* Y2Zn2Se5 (Pmn21): r2SCAN+rVV10 volume 26 Å³/atom
* CaZnSn2 (R3m): r²SCAN density 5.34 g/cm³, energy above competing phases 42 meV/atom, cohesive energy 2.92 eV/atom, states at Fermi level 0.11 per eV per atom
* CoNb8N9 (P-6m2): r²SCAN energy of formation -1.2 eV/atom
* Pb3YbSn2S8 (P1), (110) surface: r2SCAN+rVV10 (remark: may be polar) surface energy 0.4 J/m2
* GdBiO3 (Cc): r²SCAN (remark: the magnetic order is undecided) largest atomic moment 6.88 μB, magnetisation 0.34 T, lead of parallel spins over the best other order -2 meV per magnetic atom
* Mg3O2Se (Cmcm): r2SCAN+rVV10 density 3.45 g/cm³, energy above competing phases 115 meV/atom, cohesive energy 4.70 eV/atom
* Ca9Sn3O (P-3m1): r²SCAN volume 28 Å³/atom
* V3CS2 (R-3m): r²SCAN shear modulus 89 GPa, Young's modulus 222 GPa
* Fe4Ga2O9 (C2/m): r²SCAN largest atomic moment 3.89 μB, magnetisation 0.00 T, lead of parallel spins over the best other order -207 meV per magnetic atom
* AgCo2O4 (Cm): r2SCAN+U energy of formation -0.9 eV/atom
* CoMnTe2 (P-4m2): HSE06 calculated least direct gap 0.84 eV
* AlGeTaO6 (P2/c): r2SCAN+U net moment 0.0 μB/atom
* KCr3O8 (P21/c): r2SCAN+U shear modulus 24 GPa, Young's modulus 59 GPa
* lead fluoride (P-62m): r²SCAN energy of formation -2.5 eV/atom; vs experiment: PbF2 (phase not stated): formation enthalpy = -159.5 kcal/mol (298 K)
* ScVN2 (I41/amd): PBEsol shear modulus 168 GPa, Young's modulus 410 GPa
* WCu (P-1): r²SCAN energy of formation 0.0 eV/atom
* Cu10Fe2Sc11ZrO25N (Pm): r2SCAN+U density 4.62 g/cm³, energy above competing phases 60 meV/atom
* Y12MnCo4Pb (Immm): r²SCAN shear modulus 31 GPa, Young's modulus 78 GPa
* Zn5CN2 (I-4m2): r2SCAN+rVV10 volume 12 Å³/atom
* ordered BaTe0.2S0.8 (R-3m): r2SCAN+rVV10 energy of formation -2.4 eV/atom
* Cr(OH)Cl2·H2O (I41): r2SCAN+U density 2.10 g/cm³, energy above competing phases 60 meV/atom
* CoGaNbO6 (Pna21): r2SCAN+U volume 12 Å³/atom
* Li4O (Pmmn): r²SCAN (remark: the magnetic order is undecided) net moment 0.0 μB/atom
* NiPd2Cu (P4/mmm): PBEsol volume 13 Å³/atom
* GaCrMoTe4 (C2/m): r2SCAN+rVV10 (remark: the magnetic order is undecided) largest atomic moment 3.29 μB, magnetisation 0.00 T, size of the spin polarisation at Fermi level 0.00 %, lead of parallel spins over the best other order 0.0 meV per magnetic atom
* LaRhCuZn (Pmma): r2SCAN+rVV10 net moment 0.0 μB/atom
* Ba2Bi2OSe4 (P212121): r²SCAN volume 30 Å³/atom
* molybdenum pentoxide (P-1): r2SCAN+U largest atomic moment 1.50 μB, magnetisation 0.00 T, lead of parallel spins over the best other order -5.3 meV per magnetic atom
* Co3RhSi2 (R-3m): r²SCAN density 7.86 g/cm³, energy above competing phases 69 meV/atom, cohesive energy 5.21 eV/atom, states at Fermi level 0.56 per eV per atom
* FeMoO3 (P63/mmc): r2SCAN+U density 5.76 g/cm³, energy above competing phases 16 meV/atom
* V6ZnIn (P4/mmm), (100) surface: r²SCAN surface energy 2.0 J/m2
* ThCr2Si2-type BaCo2As2 (I4/mmm): r²SCAN energy of formation -0.6 eV/atom